| Crystal | Symmetry | Theory | Remark | ΔE_mix vs. Imm2 In5P2Sb3 and Imm2 Al5P2Sb3 [meV/atom] |
|---|---|---|---|---|
| ordered Al0.2In0.8P0.4Sb0.6 | Cm | DFT-LDA | doubtful: it includes the strain energy of another functional's geometry | 9.427 |